DFT results

[DD-r²SCANH with spin-orbit coupling] Sillén-type BaBiO2Br [Cmcm]: energy by which the lowest direct gap exceeds the band gap with the DD-r2SCANH functional = 0.07 eV
[DD-r²SCANH with spin-orbit coupling] AgI [F-43m]: energy by which the lowest direct gap exceeds the band gap with the DD-r2SCANH functional = 0.00 eV
[DD-r²SCANH with spin-orbit coupling] α-tin(II) tungstate: energy by which the lowest direct gap exceeds the band gap with the DD-r2SCANH functional = 0.02 eV
[DD-r²SCANH with spin-orbit coupling] Ag1 As1 K2 [Cmcm]: energy by which the lowest direct gap exceeds the band gap with the DD-r2SCANH functional = 0.14 eV
[DD-r²SCANH with spin-orbit coupling] ilmenite cadmium metatitanate [R-3]: energy by which the lowest direct gap exceeds the band gap with the DD-r2SCANH functional = 0.09 eV
[DD-r²SCANH with spin-orbit coupling] Be1 O4 Pb1 Si1 [Cm]: energy by which the lowest direct gap exceeds the band gap with the DD-r2SCANH functional = 0.22 eV
[DD-r²SCANH with spin-orbit coupling] As2 Hg1 O6 [P-31m]: energy by which the lowest direct gap exceeds the band gap with the DD-r2SCANH functional = 0.88 eV
[DD-r²SCANH] ScOCl [R-3m]: energy by which the lowest direct gap exceeds the band gap with the DD-r2SCANH functional = 0.85 eV
[DD-r²SCANH with spin-orbit coupling] Na2MgSnS4 [P2/m]: energy by which the lowest direct gap exceeds the band gap with the DD-r2SCANH functional = 0.23 eV
[DD-r²SCANH with spin-orbit coupling] Ag1 Br5 La2 S1 [Pm]: energy by which the lowest direct gap exceeds the band gap with the DD-r2SCANH functional = 0.07 eV
[DD-r²SCANH with spin-orbit coupling] CaSnO3 (calcium metastannate) [Cmcm]: energy by which the lowest direct gap exceeds the band gap with the DD-r2SCANH functional = 0.00 eV
[DD-r²SCANH] Al1 P3 Si1 [Pnma]: energy by which the lowest direct gap exceeds the band gap with the DD-r2SCANH functional = 1.02 eV